- rhombohedral GeTeF$_6$ (space group R$\bar{3}$, no. 148): DFT (PBEsol) density ρ 3.313 g/cm³, mean nearest-neighbour distance 2.100 Å, lattice parameter a 6.061 Å, cell length c 14.85 Å, mean bond length between the Te site and its 6 nearest neighbours 2.086 Å
- beta-MoGe$_2$ (space group I4/mmm, no. 139), -1.2% isotropic strain within the (100) plane: DFT (PBEsol) N(E) within ~0.2 eV of E$_F$ 0.213 states/eV per atom, avg. Fermi velocity v$_F$ 4.050 10⁵ m/s, E$_{strained}$ − E$_{unstrained}$ 5.512 meV atom⁻¹, average in-plane stress (tensile positive) -4.837 GPa
- NiGaSi2O6 (space group R3): DFT (r2SCAN) formation enthalpy -2.00 eV atom⁻¹
- tetragonal AuAlSiSe$_4$ (space group I$\bar{4}$, no. 82): DFT-LDA formation enthalpy -0.45 eV atom⁻¹
- Sc2Se2S (space group R3m): TASK hole effective mass (harmonic mean over directions) 0.919 mₑ
- tetragonal BaCu$_2$O$_2$ (space group I4$_1$/amd, no. 141), -1.5% isotropic strain within the (110) plane: rigid-ion Morse (force field) (remark: doubtful: it relaxed to a cell whose proportions differ from the given one's by over 8%) E$_{strained}$ − E$_{unstrained}$ 1.919 meV atom⁻¹, average in-plane stress (tensile positive) -1.279 GPa
- tetragonal CdZn$_4$O$_5$ (space group I4/mmm, no. 139), -1% isotropic strain within the (001) plane: hybrid DFT (HSE06) calculated direct band gap 3.224 eV
- NiAg2CuO4 (space group P2/m), -0.5% biaxial strain in the (001) plane: DFT (r2SCAN) N(E) within ~0.2 eV of E$_F$ 0.281 states/eV per atom, electron spin polarization in an energy window around E$_F$ 7.42 %, max. atomic spin moment m$_s$ 0.867 μ_B, E$_{strained}$ − E$_{unstrained}$ 0.613 meV atom⁻¹, average in-plane stress (tensile positive) -1.413 GPa
- tetragonal Co$_2$TaAl (space group P4/mmm, no. 123): rSCAN N(E) within ~0.2 eV of E$_F$ 0.649 states/eV per atom, avg. Fermi velocity v$_F$ 4.125 10⁵ m/s
- UO2H2 (space group R-3m): SevenNet-l3i5+D3(BJ) (machine-learned potential) lowest zone-centre optic mode frequency (negative when imaginary) 129.7 cm^-1
- Fe2Co3 (space group R-3m): MVS N(E) within ~0.2 eV of E$_F$ 0.667 states/eV per atom, electron spin polarization in an energy window around E$_F$ -62.96 %, max. atomic spin moment m$_s$ 2.965 μ_B
- tetragonal WFe$_3$Si$_2$ (space group P4/mmm, no. 123), at 6 GPa: DFT (PBEsol) V/N 10.9 Å³/atom